DFT results

* Ti3Pd2Zn in P4mm, no. 99: MGGAC density of states within about 0.2 eV of the Fermi level 0.650 states/eV per atom, spin polarisation near the Fermi level 4.77 %, largest spin moment on one atom 0.724 μB
* Hf2WAl3 in R-3m, no. 166, uniaxial [0001] strain of +3%: r2SCAN+SOC density of states within about 0.2 eV of the Fermi level 0.580 states/eV per atom, energy relative to the unstrained cell 11.39 meV/atom, uniaxial stress, positive in tension 6.961 GPa